DFT results

## Cs2PdTeO6 (P-3m1), neutral Kr interstitial, 30-atom cell, from the pure elements
DFT-PBEsol results
defect formation energy: 2.03 eV